At the PBE level, AuYGe(11-20) (P63mc, No. 186) (4.5 Å thick layer) (remark: doubtful) shows an electronic density of states near the Fermi level (within about 0.2 eV) of 0.321 states/eV per atom.